First-principles data

HfSn3O8 (space group #65), -1% isotropic strain within the (001) plane
functional: PBE
softest optical mode frequency at q = 0 (negative if unstable): 94.84 cm^-1
⟨ε_∞⟩: 4.570
zero-frequency electronic refractive index (directional average): 2.138